First-principles data

- Ge₄NaO₁₃Pr₃ (space group P-1, no. 2): r2SCAN hole mass along an axis tilted 16° from [110] 13 mₑ, hole mass along an axis tilted 22° from [1−1−1] 40 mₑ, hole mass along an axis tilted 6° from [101] 49 mₑ
- Si (space group Cm, no. 8): r2SCAN dE_g/dP -14.8 meV/GPa, calculated hydrostatic deformation potential of the gap (dE_g/dlnV) 1.29 eV, calculated direct band gap deformation potential ∂Eg,dir/∂ln V 1.29 eV, incompressibility K 87.1 GPa [expt.: Si (Fd-3m): pressure slope of the gap = -14.1 meV/GPa (indirect); Si (diamond, Fd-3m): bulk modulus = 98 GPa]